Calculated properties

Te2O3F2 (space group P-1), interstitial H by DD-RSH-CAM => (+1/−1) thermodynamic transition level above the valence band edge 4.58 eV, (+1/−1) thermodynamic transition level below the conduction band edge 1.26 eV
ordered In₀.₁₂₅Ga₀.₈₇₅N (space group Cm), interstitial Ga (Gaᵢ) by r2SCAN with HSE06 band edges => (+3/+2) thermodynamic transition level above the valence band edge 2.10 eV, (+3/+2) thermodynamic transition level below the conduction band edge 0.59 eV